Calculations on Cu3PS2Se2 (C2) (strained +6.75% in shear between [100] and [010]) with DFT (PBEsol) yield a lowest optical phonon at the zone centre (negative if imaginary) of 56.08 cm⁻¹. Calculations on MgZn2S2Se (P3m1) (under 4 GPa pressure) with GW (G0W0@PBE) yield a calculated band gap of 2.9 eV. With DFT (PBEsol), we obtain for CdI2-type rhodium ditelluride ((0001) plane strained biaxially by +1.2%) (remark: without LO-TO splitting) a highest zone-center phonon frequency of 195 cm⁻¹. Calculations on Na4RuIrO6 (C2) (under 6 GPa pressure) with r2SCAN+rVV10 yield a largest spin moment on one atom of 1.667 μB. Calculations on In5AlP6 (Cm) (uniaxial strain ∥ [001]: -2%) with DFT (PBEsol) yield a hole mass (harmonic mean over directions) of 0.173 m_e, an energy relative to the unstrained cell of 2.938 meV/atom and a uniaxial stress, positive in tension of -1.916 GPa. Calculations on a 2D slab of CdTeMoO6 (uniaxial strain of -3% in the sheet plane, transverse to the shortest primitive vector) with DFT (r2SCAN) yield an energy relative to the unstrained cell of 1.449 meV/atom and a uniaxial stress, positive in tension of -1.343 N/m. With GW (G0W0@LDA), we obtain for AgNbO3 (Pm-3m) a calculated band gap of 2.6 eV. Measurements on AgNbO3 (phase not stated) find a band gap of 2.9 eV. Calculations on Ba2TiSnO6 (P4/mmm) ((110) plane strained biaxially by -0.75%) with DFT (PBEsol) yield a strain normal to the (110) plane of 0.460 %. Calculations on PbVOF4 (Fdd2) with PBE+U yield a net magnetic moment of 0.1 μB per atom. Calculations on a 2D slab of Hf2ZrTiN4Br4 with DFT (PBE) yield a calculated band gap of 1.4 eV. With DFT (r2SCAN), we obtain for Rb2FBr (P4/mbm) (uniaxial strain ∥ [100]: -1%) a volume of 30 Å³ per atom. With PET-OMat-S+D3(BJ) (machine-learned potential), we obtain for Ga4Te3Se (P3m1) (uniaxial strain ∥ [0001]: +1%) a volume of 29 Å³ per atom. Calculations on TaFe2Al (Fm-3m) (keeping the CrFe2Al lattice) with hybrid DFT (HSE06) yield a net magnetic moment of 0.0 μB per atom. With DFT (PBEsol), we obtain for bismuth trichloride (Pm-3m) ((001) plane strained biaxially by -2%) (remark: doubtful: the k-mesh, or the interpolation on it, may be too coarse) a mean electronic relative permittivity of 5.138 and a long-wavelength refractive index (mean over directions) of 2.267. With DFT (PBEsol), we obtain for Pb2SnRuO6 (P4/mmm) a density of states within about 0.2 eV of the Fermi level of 0.357 states/eV per atom, a spin polarisation near the Fermi level of 10.79 % and a largest spin moment on one atom of 0.788 μB. With DFT (PBEsol), we obtain for Pb2GaSbO6 (P4/mmm) ((100) plane strained biaxially by +1%) a volume of 13 Å³ per atom. With DFT (r2SCAN), we obtain for Ti2TaNbRu4 (P4/mmm) (uniaxial strain ∥ [110]: -2%) a volume of 15 Å³ per atom. With MACE-MPA-0 (machine-learned potential), we obtain for ScAl3O6 (Cm) a lowest optical phonon at the zone centre (negative if imaginary) of 122.8 cm⁻¹. With revPBE, we obtain for CaFe2S4 (I41/amd) (at 9 GPa) a largest spin moment on one atom of 1.109 μB. With DFT (PBEsol), we obtain for BiAl3O6 (R3) a density of 6.364 g/cm³, a mean distance to the nearest neighbour of 1.931 Å, a lattice constant a of 5.100 Å, a lattice constant c of 13.41 Å and a mean distance from the Bi site to its 6 nearest neighbours of 2.377 Å. With B3LYP, we obtain for cubic STO (Pm-3m) a calculated band gap of 3.5 eV. Experiment gives it a band gap of 3.2 eV (bulk). Calculations on HgV2P2O10 (Fdd2) with PBE+U yield a volume of 12 Å³ per atom. With LAK, we obtain for SiSn (Pm-3m) a volume of 21 Å³ per atom. Calculations on Y3Sc4InN8 (Pm) with vdW-DF-C09 (remark: doubtful: it includes the strain energy of another functional's geometry) yield a formation energy of -2.0 eV per atom.